At the HSE06 on r2SCAN geometries level, an O atom (bonded to 4 Zn; 3.12 Å from the defect) at an O vacancy holding two H (charge 0; as two H on metals; the missing O was bonded to 4 Zn; nearest metals Zn at 2.0 Å, Zn at 2.1 Å, Zn at 2.4 Å, Zn at 2.8 Å and Zn at 2.9 Å) in amorphous Ga-Zn oxide (Ga:Zn = 1:5) (remark: such values missed their lab check; a learned potential made the glass; includes a lasting rearrangement of the glass) shows a quadrupole coupling C_Q of ¹⁷O of -2.62 MHz.
At the r2SCAN+rVV10 level, initially clean Ag(111) after adsorption of 4.6 H atoms per nm² (0.86 nm² cell) shows a mean Bader charge (added H bonded to 3 Ag, in an fcc hollow) of -0.23 e and a mean H-Ag bond length (added H bonded to 3 Ag, in an fcc hollow) of 1.905 Å.
At the HISS level, the V_O+H complex in a-InSnO with In:Sn = 5:1 (remark: a learned potential made the glass; not checked against measurements; some of its traps are shallow in r2SCAN, and may ionise in a larger cell; leaves out sites that trap nothing; at some sites another trap is over 1 eV lower) shows a standard deviation over sites of the transition level (+1/-1) of 0.41 eV and a standard deviation over sites of the transition level (+1/-1, after any downhill hop at each charge) of 0.49 eV.
At the LAK on r2SCAN geometries level, an O atom (bonded to 1 In and 3 Zn; 3.50 Å from the defect) at an O vacancy (charge +2; the missing O was bonded to 5 Zn; nearest metals Zn at 2.0 Å, Zn at 2.1 Å, Zn at 2.1 Å, Zn at 2.5 Å and Zn at 2.5 Å) in amorphous indium-zinc oxide (1:2 In:Zn) (remark: such values missed their lab check; a learned potential made the glass; includes a lasting rearrangement of the glass) shows a quadrupole coupling C_Q of ¹⁷O of 1.67 MHz.
According to HSE06-D3//r2SCAN+rVV10, CoCp(CO)2 adsorbed on bare In0.5Ga0.5As(110) (coverage 0.69 per nm², intact) (remark: the same calculation in r2SCAN+rVV10 missed its lab check; the alloy is an ordered stand-in) has an adsorption energy (negative if bound) of -1.03 eV.
According to r2SCAN, a vacancy on the N sublattice complexed with a substitutional Hf impurity at the Al site (V_N–Hf_Al) in 2H-AlN (charge -2) (remark: such values missed their lab check) has an initial-state N 1s binding-energy shift from the perfect crystal (mean over 3 atoms 2.6 Å from the defect's centre) of -1.01 eV, an initial-state N 1s binding-energy shift from the perfect crystal (one atom 2.9 Å from the defect's centre) of -0.76 eV, an initial-state N 1s binding-energy shift from the perfect crystal (mean over 2 atoms 3.3 Å from the defect's centre) of -1.27 eV, an initial-state N 1s binding-energy shift from the perfect crystal (mean over 2 atoms 3.4 Å from the defect's centre) of -1.32 eV, an initial-state N 1s binding-energy shift from the perfect crystal (mean over 2 atoms 3.6 Å from the defect's centre) of -1.02 eV and an initial-state N 1s binding-energy shift from the perfect crystal (mean over 2 atoms 3.8 Å from the defect's centre) of -0.82 eV.
At the r2SCAN+rVV10 level, the reaction 1/2 Cl2(g) → Cl(surface) on initially clean Au(111) after adsorption of 3.4 Cl atoms per nm² (0.87 nm² cell) (remark: this method missed its lab check) shows a mean reaction energy (from zero up to this coverage) of -1.30 eV and a mean reaction energy (from 1.1 per nm² up to this coverage) of -1.28 eV.
At the rev-vdW-DF2 level, the reaction MoOBr3* → MoBr3* + O* on Si-terminated Mo5Si3(110) (remark: this method missed its lab check) shows an activation barrier from the adsorbed reactant of 0.25 eV.
According to r2SCAN+rVV10, the reaction Hf* + 4 F* + 4 H2(g) → Hf vacancy + HfH4(g) + 4 HF(g) at a top Hf atom (originally bonded to 6 F) on (-111) surface of HfF4 (1.78 nm² cell) (remark: this method missed its lab check on which materials etch) has an overall reaction energy per atom removed of 12.59 eV.
According to HSE06, N on O's site near the interface of amorphous HfO2 on amorphous InGa3Zn2O8 (1.1 Å into the amorphous HfO2 from interface 1, at a site bonded to 3 Hf) (remark: one site in one model; this method missed its lab check) has an isotropic N-14 hyperfine coupling of the atom with the most spin (charge state +4) of 33.8 MHz.
At the transition-state theory on rev-vdW-DF2//r2SCAN+rVV10 level, the reaction AsH2C(CH3)3(g) → AsHC(CH3)3* + H* (dissociative adsorption; AsHC(CH3)3 goes to the Ga atom and H to the As atom) at two top atoms that face each other across a trough (bare Ga and bare As) on clean GaAs(110) (1.35 nm² cell) (remark: r2SCAN+rVV10 missed its lab check on barriers) shows a log10 of the rate constant of crossing the barrier in s⁻¹ (from the adsorbed state, 400 °C) of 9.2, a log10 of the rate constant of crossing the barrier in s⁻¹ (from the adsorbed state, 550 °C) of 9.9 and a log10 of the rate constant of crossing the barrier in s⁻¹ (from the adsorbed state, 700 °C) of 10.3.
At the HSE06 ΔSCF on r2SCAN geometries level, an In atom (with a share of the trapped electrons; neighbours O at 2.13, 2.13 and 2.33 Å; H at 2.24 Å; nearest metal In at 2.73 Å; 1.71 Å from the defect) at an O vacancy holding one H (charge -1; as H on metal; the missing O was bonded to 3 In; nearest metals In at 1.7 Å, In at 2.3 Å, In at 2.5 Å, In at 3.0 Å and In at 3.0 Å) in amorphous indium-zinc oxide (2:1 In:Zn) (remark: not checked against measurements; a learned potential made the glass; the structure isn't a minimum in HSE06; it may ionize in a larger cell; metals trap two of the electrons, and in HSE06 such forms are almost never as stable as charge +1; without the cell's charged background, about 0.2 eV higher per unit of positive charge) shows a core-level In 3d binding-energy shift (relative to its element's mean in the defect-free film) of -0.14 eV.